Simulation summary

Crystal; Space group; Case; Theory; Remark; Result
orthorhombic La2Sb(001) surface; Pnma; d_slab = 5.2 Å; DFT-PBEsol; -; vacuum work function 2.99 eV
In2Ga5P2As5; Cm; neutral In-on-As antisite (site 1 of 5), 42-atom cell; HLE17; doubtful; calculated max. energy gap near E_F 0.352 eV
tetragonal AgInTe2 (silver indium telluride); P-4m2; neutral V_Ag, 32-atom cell, chemical potentials of the pure elements; DFT-r2SCAN; -; formation energy 0.58 eV
monoclinic Tl2ScInSe4; P2/m; -; DFT-r2SCAN; -; calculated VBM–CBM gap 0.00 eV
tetragonal AgLi2NaI4(100) surface; I-42m; d_slab = 9.9 Å; DFT-PBEsol; -; surface energy per unit area 0.30 J/m²
TiV2Mn; Immm; (100) surface, 5.8 Å film; BEEF-vdW; -; vacuum work function 3.78 eV
tetragonal NiRb2Br4Cl2(101) surface; I4/mmm; d_slab = 5.8 Å; DFT-r2SCAN; -; "⟨d_NN⟩ 2.558 Å; film thickness measured between the outermost atomic centers 2.894 Å; minimum atomic pair distance r_min 2.231 Å"
orthorhombic Ir6MnTi5; Immm; vanadium substituting for Ti (next to 8 Ir), on 1 of 10 sublattice sites; DFT-PBEsol; -; "unit-cell parameter a 4.063 Å; lattice parameter b 6.969 Å; lattice constant c 12.05 Å; average distance from the impurity site to the 8 nearest atoms 2.544 Å; lattice volume change on a per-atom basis -0.619 %"
trigonal Al3B3P4As2; P3m1; neutral V_As (4-fold site), 48-atom simulation cell; DFT-HSE06; -; "total spin magnetic moment of the cell 1 Bohr magnetons; largest local spin magnetic moment μ_spin 0.338 Bohr magnetons"
trigonal ZrHf2SeTe5; P3m1; -; r2SCAN+D3(BJ)-ATM; -; E_f -1.10 eV atom⁻¹
monoclinic Zn7CdTe8; Cm; In_Zn (site 6 of 7), on 1 of 21 sublattice sites; DFT-r2SCAN; doubtful; substitution energy E_sub 1.28 eV
Au3Sn2Bi2; C2/m; -; mBEEF; -; N(E) within ~0.4 eV of E_F 0.380 states/eV per atom
Ta3B4; Immm; Bi substituting for Ta (7-fold site), 1 in 15; DFT-r2SCAN; -; "unit-cell parameter a 3.126 Å; lattice parameter b 3.340 Å; lattice constant c 14.19 Å; average distance from the impurity site to the 7 nearest atoms 2.593 Å; lattice volume change on a per-atom basis 2.758 %"
tetragonal RuCaBa2O6; I4/m; -; PBEsol+DMFT; not the ground state; "largest long-lived d-shell local moment in the paramagnetic state 1.318 Bohr magnetons; largest instantaneous d-electron local moment 2.041 Bohr magnetons"
monoclinic Al2Ga6P3As5; Pm; neutral V_P (site 2 of 3), 32-atom cell, chemical potentials of the pure elements; DFT-PBEsol; -; formation energy 3.30 eV
monoclinic Pt2CoRh6(100) surface; C2/m; d_slab = 21.6 Å; DFT-PBEsol; -; magnetic moment per atom 0.31 μ_B/atom
monoclinic Zn2CdCa3N2As2; Pm; -; DFT-r2SCAN; -; "theoretical density 4.765 g/cm^3; ⟨d_NN⟩ 2.213 Å; unit-cell parameter a 6.677 Å; lattice parameter b 3.823 Å; lattice constant c 7.735 Å; lattice parameter β (conventional cell) 107.1 °"
trigonal Cu3Ni4Co(11-20) surface; P3m1; d_slab = 4.9 Å; DFT-r2SCAN; -; "N(E) within ~0.2 eV of E_F 0.858 states/eV per atom; DOS spin polarization near E_F -69.78 %; largest local spin magnetic moment μ_spin 2.077 Bohr magnetons"
tetragonal Ti4HfC5; I4/m; -; DFT-HSE06; -; calculated VBM–CBM gap 0.00 eV
monoclinic In4Se3S2; C2/m; Zn_In (next to 3 S and 3 Se), on 1 of 12 sublattice sites; DFT-HSE06; -; N(E) within ~0.4 eV of E_F 0.178 states/eV per atom
hexagonal Ga5Mn6; P6_3/mmc; neutral V_Ga (next to 2 Ga and 6 Mn), 44-atom supercell, Ga-rich conditions; SevenNet-l3i5 (machine-learned potential); -; formation energy 0.60 eV
SrHfO3; R-3; neutral Hf interstitial, 30-atom cell, from the pure elements; DFT-HSE06; doubtful: it includes the strain energy of another functional's geometry; formation energy 4.53 eV
palmierite-type strontium orthovanadate; -; Mo_V, on 1 of 4 sublattice sites; DFT-PBEsol; doubtful: two programs disagree under PBEsol; largest local spin magnetic moment μ_spin 0.527 Bohr magnetons
CaPtF6; R-3; Mg substituting for Ca, 1 in 4; DFT-r2SCAN; -; substitution energy E_sub 1.67 eV
tetragonal Cr2LaP2(101) surface; I4/mmm; d_slab = 7.1 Å; HSE03; -; "N(E) within ~0.2 eV of E_F 0.327 states/eV per atom; DOS spin polarization near E_F -5.23 %; largest local spin magnetic moment μ_spin 3.360 Bohr magnetons"
triclinic Zn5MgGe3O12; P1; -; DFT-r2SCAN; -; volume 13.3 Å3/atom
hexagonal AgAu3Pd3; P6_3/m; neutral Au_Pd, 28-atom simulation cell; DFT-HSE06; doubtful: the average over energy may be far from the value at the Fermi level itself, and can even change the other way; N(E) within ~0.4 eV of E_F 0.261 states/eV per atom
perovskite strontium stannate(001) surface; Pnma; d_slab = 11.4 Å; DFT-HSE06; -; surface energy per unit area 1.28 J/m²
tetragonal MoTi4N4(100) surface; I4/m; d_slab = 6.6 Å; DFT-PBEsol; -; surface energy per unit area 2.55 J/m²
tetragonal PdTa8; I4/mmm; -; DFT-PBEsol; -; volume 17.3 Å3/atom
tetragonal IrNaK2Cl6; I4/m; S_Cl (2-fold site), on 1 of 18 sublattice sites; PBEsol+SOC; -; "total spin magnetic moment of the cell 0.982 Bohr magnetons; largest local spin magnetic moment μ_spin 0.316 Bohr magnetons; maximum absolute site-resolved orbital moment m_orb 0.283 Bohr magnetons"
monoclinic CuNi2Te6; C2/m; -; rVV10; -; N(E) within ~0.4 eV of E_F 0.620 states/eV per atom